With PBE+D3(BJ), we obtain for ordered W0.5Mo0.5SSe in P-6m2, hexagonal ((0001) in-plane biaxial strain of -3%) (remark: without LO-TO splitting) a top zone-centre optical mode of 469 cm-1.